r2SCAN+U shifted to the HSE06 gap gives MnAlTeO6 (C2/c) a refractive index at 589 nm (at 24° from a) of 2.24, a refractive index at 589 nm (along b) of 2.25 and a refractive index at 589 nm (at 23° from c) of 2.33.
r2SCAN shifted to the HSE06 gap gives Ir3AcBa4O12 (C2/m) a refractive index at 589 nm (at 9° from a) of 1.28, a refractive index at 589 nm (along b) of 1.67 and a refractive index at 589 nm (nearly perpendicular to the ab plane) of 3.37.
r2SCAN+rVV10 shifted to the HSE06 gap gives In3CuP2Te2 (P-4m2) a refractive index at 589 nm (across c) of 3.45 and a refractive index at 589 nm (along c) of 3.73.
r2SCAN+U+rVV10 shifted to the HSE06 gap gives CrCs5Cl8 (Cmmm) a refractive index at 589 nm (along a) of 1.57, a refractive index at 589 nm (along b) of 1.56 and a refractive index at 589 nm (along c) of 1.57.
r2SCAN+U shifted to the HSE06 gap predicts that Ti2MgO4 (I41/a) has a refractive index at 589 nm (across c) of 2.25 and a refractive index at 589 nm (along c) of 2.33.
r2SCAN+U shifted to the HSE06 gap gives PbVF5 (I4/m) a refractive index at 589 nm (across c) of 1.68 and a refractive index at 589 nm (along c) of 1.72.
r2SCAN shifted to the HSE06 gap predicts that NbBaF6 (P-1) has a refractive index at 589 nm (at 31° from b) of 1.58, a refractive index at 589 nm (at 28° from c) of 1.59 and a refractive index at 589 nm (at 46° from a) of 1.63.
r2SCAN shifted to the HSE06 gap gives VSr3O6 (Cmc21) a refractive index at 589 nm (along a) of 1.87, a refractive index at 589 nm (along b) of 1.86 and a refractive index at 589 nm (along c) of 3.15.
r2SCAN+U+rVV10 shifted to the HSE06 gap gives MnErCsBr6 (P312) a refractive index at 589 nm (across c) of 1.78 and a refractive index at 589 nm (along c) of 1.77.
r2SCAN+U shifted to the HSE06 gap predicts that In3V2F9 (R-3c) has a refractive index at 589 nm (across c) of 1.81 and a refractive index at 589 nm (along c) of 1.80.
r2SCAN+rVV10 shifted to the HSE06 gap predicts that Cd2CsCl5 (Cmcm) has a refractive index at 589 nm (along a) of 1.82, a refractive index at 589 nm (along b) of 1.84 and a refractive index at 589 nm (along c) of 1.85.
r2SCAN shifted to the HSE06 gap gives BaTiAs2O8 (C2/m) a refractive index at 589 nm (along b) of 1.85, a refractive index at 589 nm (at 27° from c) of 1.86 and a refractive index at 589 nm (at 32° from a) of 1.90.
r2SCAN+U+rVV10 shifted to the HSE06 gap gives FeNaCsBr4 (P-1) a refractive index at 589 nm (at 7° from b) of 1.76, a refractive index at 589 nm (at 6° from a) of 1.77 and a refractive index at 589 nm (nearly perpendicular to the ab plane) of 1.79.
r2SCAN shifted to the HSE06 gap predicts that MgAs2O6 (P-31m) has a refractive index at 589 nm (across c) of 1.88 and a refractive index at 589 nm (along c) of 1.80.
r2SCAN+rVV10 shifted to the HSE06 gap gives BaS6 (Pbca) a refractive index at 589 nm (along a) of 2.71, a refractive index at 589 nm (along b) of 2.74 and a refractive index at 589 nm (along c) of 4.03.
r2SCAN+U+rVV10 shifted to the HSE06 gap gives VInRbCl6 (P-31c) a refractive index at 589 nm (across c) of 1.78 and a refractive index at 589 nm (along c) of 1.71.
r2SCAN shifted to the HSE06 gap gives D-type erbium disilicate a refractive index at 589 nm (at 10° from a) of 1.70, a refractive index at 589 nm (nearly perpendicular to the ab plane) of 1.74 and a refractive index at 589 nm (along b) of 1.75.
r2SCAN shifted to the HSE06 gap+SOC gives Na2LaBiTe4 (P2/m) a refractive index at 589 nm (nearly perpendicular to the ab plane) of 3.79, a refractive index at 589 nm (along b) of 4.63 and a refractive index at 589 nm (at 5° from a) of 4.62.
r2SCAN+U+rVV10 shifted to the HSE06 gap gives MoLiNaBr6 (P-31c) a refractive index at 589 nm (across c) of 1.93 and a refractive index at 589 nm (along c) of 2.00.
r2SCAN+rVV10 shifted to the HSE06 gap gives C12H19NO2 (Cc) a refractive index at 589 nm (at 49° from c) of 1.64, a refractive index at 589 nm (along b) of 1.66 and a refractive index at 589 nm (at 12° from a) of 1.72.
r2SCAN shifted to the HSE06 gap predicts that PuBi6O12 (R-3) has a refractive index at 589 nm (across c) of 2.29 and a refractive index at 589 nm (along c) of 2.35.
r2SCAN shifted to the HSE06 gap gives Hf2ON2 (C2/m) a refractive index at 589 nm (nearly perpendicular to the bc plane) of 2.58, a refractive index at 589 nm (along b) of 2.66 and a refractive index at 589 nm (at 4° from c) of 2.71.
r2SCAN shifted to the HSE06 gap predicts that Na4ScPu3S8 (R-3m) has a refractive index at 589 nm (across c) of 3.01 and a refractive index at 589 nm (along c) of 2.29.
r2SCAN shifted to the HSE06 gap+SOC gives BiK2CsCl6 (C2/c) a refractive index at 589 nm (at 12° from c) of 1.88, a refractive index at 589 nm (along b) of 1.88 and a refractive index at 589 nm (at 21° from a) of 1.90.
r2SCAN shifted to the HSE06 gap predicts that Pd3Li2O4 (Immm) has a refractive index at 589 nm (along a) of 2.86, a refractive index at 589 nm (along b) of 3.22 and a refractive index at 589 nm (along c) of 2.53.
r2SCAN+U shifted to the HSE06 gap predicts that NiTlLiF6 (P42nm) has a refractive index at 589 nm (across c) of 1.61 and a refractive index at 589 nm (along c) of 1.65.
r2SCAN+U+rVV10 shifted to the HSE06 gap predicts that BaCrSn2F8 (P-1) has a refractive index at 589 nm (at 33° from c) of 1.80, a refractive index at 589 nm (at 55° from b) of 1.84 and a refractive index at 589 nm (at 36° from b) of 1.89.
r2SCAN+U shifted to the HSE06 gap predicts that SnInCo2O6 (R3) has a refractive index at 589 nm (across c) of 2.31 and a refractive index at 589 nm (along c) of 2.26.
r2SCAN shifted to the HSE06 gap gives Ga3O3N (P1) a refractive index at 589 nm (at 20° from a) of 1.91, a refractive index at 589 nm (at 38° from b) of 1.91 and a refractive index at 589 nm (at 16° from c) of 1.92.
r2SCAN shifted to the HSE06 gap gives B2SeS2 (I41md) a refractive index at 589 nm (across c) of 2.61 and a refractive index at 589 nm (along c) of 2.54.
r2SCAN+rVV10 shifted to the HSE06 gap gives K4EuGe2Se6 (C2) a refractive index at 589 nm (perpendicular to the ab plane) of 2.13, a refractive index at 589 nm (along b) of 2.35 and a refractive index at 589 nm (along a) of 2.37.
r2SCAN shifted to the HSE06 gap predicts that YBaF5 (P21/m) has a refractive index at 589 nm (along b) of 1.51, a refractive index at 589 nm (at 5° from a) of 1.51 and a refractive index at 589 nm (nearly perpendicular to the ab plane) of 1.53.